| compound | space group | method | result |
|---|---|---|---|
| FeRhIr | P3m1 | r2SCAN | (ρλ)_max (worst transport axis) 16.8 ×10⁻¹⁶ Ω m² |
| TaCoRhPd | Pmmm | r2SCAN | (ρλ)_max (worst transport axis) 47.2 ×10⁻¹⁶ Ω m² |
| RhZn5 | Cmmm | r2SCAN | (ρλ)_max (worst transport axis) 13.1 ×10⁻¹⁶ Ω m² |
| Pd$_{6}$Zn$_{5}$ | Immm | r2SCAN | (ρλ)_max (worst transport axis) 17.8 ×10⁻¹⁶ Ω m² |
| Sr$_{2}$NiSn$_{8}$ | P4/mmm | r2SCAN | (ρλ)_max (worst transport axis) 22.5 ×10⁻¹⁶ Ω m² |
| MoCrFe | R$\bar{3}$m | r2SCAN | (ρλ)_max (worst transport axis) 16.9 ×10⁻¹⁶ Ω m²; current spin polarisation P 17 % |
| MgZnMn$_{4}$S$_{8}$ | C2/m | r2SCAN | (ρλ)_max (worst transport axis) 995 ×10⁻¹⁶ Ω m² |
| Mo$_{3}$Ni | Cmmm | r2SCAN | (ρλ)_max (worst transport axis) 8.73 ×10⁻¹⁶ Ω m²; current spin polarisation P 3 % |